aluminum oxychloride, neutral vacant Cl site in a sheet, calculated in a cell of 24 atoms
functional: HLE17
remark: doubtful
EA: 5.2 eV

Na2Cu2ZrS4 in C2/m, (010) surface, 5.5 Å film
functional: HSE12s
EA: 3.0 eV

ordered HfPtS₁.₅Se₂.₅ in Cm, two-dimensional (2D) nanosheet, 2-layer slab
functional: rVV10
remark: doubtful
EA: 5.1 eV

silver aluminum telluride, (010) thin film, ≈9-Å-thick layer, film plane {110} in the underlying cubic frame, outermost Te exchanged for Se
functional: PBEsol+D3(BJ)
EA: 4.3 eV

Cd2HgTe3 in Pmn21, (100) surface, 9.2 Å film
functional: GAM
EA: 3.9 eV

In2S3 in Pbam, sheet, 1 layer
functional: r2SCAN+D3(BJ)-ATM
EA: 4.3 eV

Ba2InPbP, (010) film, about 10 Å thick (on the ordered crystal's own axes), with Al for the outermost In
functional: r2SCAN
EA: 2.8 eV

LiSn₃BiTe₅, (112̄0) thin film, thickness ≈ 9 Å, indices referred to the ordered cell, Pb substituted for the outermost Sn
functional: r2SCAN
EA: 3.8 eV